Task: estimate the CCSD(T)//ωB97X-D3(BJ) result for Cl⁺ fragment ion production via e⁻ + CHClBr₂ → CHBr₂ + Cl⁺ + 2e⁻ in the gas phase.
Answer: thermochemical reaction threshold ΔE(0 K) 16.05 eV

Q: What does PBEsol ΔSCF on r2SCAN+rVV10 geometries give for a Cl atom (bonded to Al; one of 3 alike) of intact adsorbed AlCl3 on (101) surface of α-cristobalite SiO₂ bearing 2.4 trimethylsiloxy and 2.4 OH groups per square nanometer (at a coverage of 0.61/nm²) (remark: not checked against measurements; one of several forms of this termination)?
A: The Cl 2p3/2 binding energy shift relative to Cl bonded to Al in gas-phase AlCl₃ is -2.30 eV.

Task: estimate the HSE06 ΔSCF on r2SCAN geometries result for an O interstitial defect next to an O interstitial defect in 4H-carborundum (#186) (4H polytype, charge -2, atom: O with 4 Si at 1.77 to 1.88 Å and 1 O at 2.30 Å, part of the defect) (remark: such values missed their lab check).
Answer: ΔEB(O 1s) relative to O_C (q = +2) -4.57 eV

Q: What does r2SCAN on HSE06 geometries give for N on O's site in α-Al2O3 (R-3c) (charge 0, spin 1/2, about C2 symmetry, nucleus: Al with 5 O at 1.86 to 2.00 Å and 1 N at 1.89 Å, 1.89 Å from the atom with the most spin, mean of 2 alike) (remark: the isotropic part lacks core polarization)?
A: The isotropic component of the aluminum-27 hyperfine interaction is -22.3 MHz and the ²⁷Al anisotropic hyperfine constant b (A∥ = a + 2b) is 1.44 MHz.

Q: What does r2SCAN give for a missing Rh atom in Rh₂Si (#62) (remark: this method missed its lab check on diffusion in compounds)?
A: The effective defect formation energy in the stoichiometric compound at 300 °C is 1.41 eV.

Q: What does RPBE on rescaled r2SCAN geometries give for Oᵢ migration in vanadium metal (#229) (remark: the same calculation in r2SCAN missed its lab check on diffusivities; run without spin, though r2SCAN would give the crystal moments)?
A: The activation barrier for 3D migration neglecting zero-point vibrational energy is 1.12 eV and the migration energy Em for three-dimensional diffusion including r2SCAN ZPE is 1.09 eV.

Q: What does ωB97X-D3(BJ) give for gaseous ZrO(OH)2 (name: dihydroxooxozirconium)?
A: The charge on the Zr atom from Hirshfeld population analysis (HPA) is 1.00 e, the q_Hirshfeld(terminal O on central Zr) is -0.51 e and the net charge of each hydroxo group from Hirshfeld population analysis is -0.24 e.

Task: estimate the r2SCAN+rVV10 result for the reaction GeH2(g) → GeH2* (addition to dangling bonds; the Ge atom bridges the two sites) at the two atoms of one dimer (bare Si and bare Si) on Si(001) 2x1 (rest of the surface covered with Cl) (2.36 nm² supercell).
Answer: length of the new Ge-Si bond in the product (shorter of two) 2.37 Å and length of the new Ge-Si bond in the product (longer of two) 2.38 Å

Q: What does r2SCAN+rVV10 give for the reaction GaCH3(g) → GaCH3* (adsorption of a growth species) on clean Si(001)-2×1, with its top layer of Ge (2.36 nm² supercell)?
A: The change in the cell's outward dipole (with the molecule adsorbed, from the slab before adsorption) is 0.21 e Å.

Q: What does ωB97M-V//ωB97X-D3(BJ) give for the gas-phase reaction CCl₂I₂⁻ → CClI₂ + Cl⁻ (remark: not checked against measurements)?
A: The dissociation energy at 0 K is 1.09 eV.

Q: What does r2SCAN+rVV10 give for atomic F adsorbed on fluorinated rutile SnO2(110), with 4.7 terminal F and 4.7 bridging F per nm² (coverage 0.78 per nm²)?
A: The distortion energy of the surface on adsorption is 0.90 eV, the interaction energy (E_int) of the distorted fragments, adsorbate and surface is -1.46 eV, the ΔEc,nl on adsorption (nonlocal dispersion term) is -0.13 eV, the change in zero-point vibrational energy on adsorption is 0.06 eV and the ω_max of the adsorbate (harmonic) is 459 cm-1.

Task: estimate the r2SCAN result for an O atom (bonded to 2 In and 1 Ga; 3.25 Å from the defect) at an O vacancy holding one H (charge +1; as H on metal; the missing O was bonded to 1 In, 1 Ga and 2 Zn; nearest metals In at 2.0 Å, Zn at 2.3 Å, Zn at 2.4 Å, Ga at 2.7 Å and Zn at 3.5 Å) in a-InGaZnO (In:Ga:Zn = 1:1:2) (remark: not checked against measurements; a learned potential made the glass; includes a lasting rearrangement of the glass; without the cell's charged background, about 0.2 eV higher per unit of positive charge; with the core hole its sign may differ).
Answer: initial-state O 1s core-level binding energy shift relative to the O average in the defect-free film 0.03 eV and ΔEB(O 1s, initial state) with respect to the same site in the defect-free cell -0.07 eV

Q: What does HSE06 give for interstitial N in beta-Ga2O3 (C2/m) (net spin 1 μB at charge +4 and 0 μB at charge +3) (remark: the same atoms are lower as another defect; such energies were too low in their lab check)?
A: The vertical emission energy for radiative electron capture at charge state +4 is 1.72 eV.

Task: estimate the ωB97X-D3(BJ) result for gaseous Ta(NtBu)(NH2)3⁻ (doublet, anion of: triamido(tert-butylimido)tantalum) (remark: the ion is at best metastable).
Answer: length of the shortest bond between central Ta and ligand N 1.824 Å, center-to-ligand d_max(Ta–N) 2.077 Å, minimum N-Ta-N angle 82 deg and max. bond angle N-Ta-N 117 deg

Task: estimate the PBE0-D3(BJ)//ωB97X-D3(BJ) result for the gas-phase dissociative ionization e⁻ + SnCl2(SMe2) → SnCl(SMe2) + Cl⁺ + 2 e⁻ (remark: not checked against measurements).
Answer: thermochemical reaction threshold ΔE(0 K) 16.98 eV

Q: What does ωB97M-V//ωB97X-D3(BJ) give for the gas-phase dissociation NbF5(PH3)⁺ (in loosely held pieces) → NbF5⁺ + PH3 (remark: not checked against measurements; DFT may falsely share the charge between the ion's pieces)?
A: The dissociation energy at 0 K is 3.96 eV.

Task: estimate the r2SCAN+rVV10 result for (0001)-oriented wurtzite Al₀.₆₇Sc₀.₃₃N between short-circuited titanium-terminated TiN(111) electrodes (8 cation planes thick, ordered alloy with zigzag chains of the rarer cation, rock-salt TiN strained to fit the film, abrupt single-domain model, with 2/3 N added for each outermost cation at its top interface, polarized away from the top interface) (remark: not checked against measurements; the electrode is strained by up to 5.6%; an electrode reconstructed).
Answer: P⊥ (E = 0, mid-film structure, vs. layered hexagonal) 106.9 μC/cm2, dielectric displacement at the film centre 106.4 μC/cm2 and mid-film ε⊥ (vs. bulk clamped to the film's in-plane lattice) 0.1 %

Task: estimate the RPBE ΔSCF on r2SCAN+rVV10 geometries result for an O atom (bonded to C, and to 3 Mo of the surface) of intact adsorbed acetic acid on clean (110) surface of molybdenum (at a coverage of 0.89/nm²).
Answer: O 1s XPS peak position on a Fermi-referenced binding-energy scale calibrated with one measured line 531.80 eV

Q: What does ωB97M-V//ωB97X-D3(BJ) give for gaseous N2F4 (name: tetrafluorohydrazine) (remark: not checked against measurements; spin-contaminated)?
A: The VDE of the anionic complex of weakly interacting fragments is 5.03 eV.

Q: What does PBE0-D3(BJ)//ωB97X-D3(BJ) give for the gas-phase ion-pair formation e⁻ + Ge(O)H → GeH⁺ + O⁻ + e⁻ (remark: not checked against measurements)?
A: The thermochemical reaction threshold ΔE(0 K) is 10.94 eV.

Task: estimate the r2SCAN result for layered hexagonal (held flat) Zn0.67Mg0.33O with Sn on 2.08% of the cation sites and compensating vacancies on 2.08% of the cation sites (stress-free, one quasi-random Zn30Mg16SnO48 cell) (remark: not checked against measurements).
Answer: a-axis lattice constant 3.447 Å and cell length c 4.382 Å

Task: estimate the LC-ωPBE-D3(BJ)/SMD//B3LYP-D4 with no outer waters result for the aqueous conversion of [Cu(C2H7NO)(H2O)4]²⁺ (octahedral, doublet, ligand bound by 1 alcohol OH and 1 amine N, protonated at coordinated alcohol O) to [Cu(C2H7NO)(H2O)3]²⁺ (square pyramidal, doublet, ligand bound by 1 alcohol OH and 1 amine N, protonated at coordinated alcohol O) (balanced by liquid water; ligand, in any protonation state: ethanolamine) (remark: not checked against measurements).
Answer: ΔG°(25 °C) -1.9 kJ/mol

Task: estimate the HSE06 on r2SCAN+rVV10 geometries result for an antipolar o-ZrO₂ (100) film (Pbca, freestanding, 8 cation layers thick) (10.1 x 5.3 x 5.1 Å reference cell for hkl, uncovered surfaces) (remark: not checked against measurements; the k-mesh can miss a band edge).
Answer: bulk-referenced electron affinity (average of the two surfaces) 3.02 eV

Q: What does r2SCAN+rVV10 give for an unsupported 8-cation-layer Hf₀.₅Zr₀.₅O₂ (112) slab cleaved from the tetragonal P42/nmc phase (alternating Hf/Zr planes, 2 F substituting for each of 1 O per 37 Å² per side, indexed to a 3.6 × 3.6 × 5.2 Å cell) (remark: not checked against measurements; the film left that phase as it relaxed, and what it became depends on the search)?
A: The cation interlayer relaxation Δd_1,2 vs. bulk (counted from the surface inward, top and bottom averaged) is -17.9 %, the cation interlayer relaxation Δd_2,3 vs. bulk (counted from the surface inward, top and bottom averaged) is 16.9 %, the cation interlayer relaxation Δd_3,4 vs. bulk (counted from the surface inward, top and bottom averaged) is -13.5 % and the cation interlayer relaxation Δd_4,5 vs. bulk (counted from the surface inward, top and bottom averaged) is 14.4 %.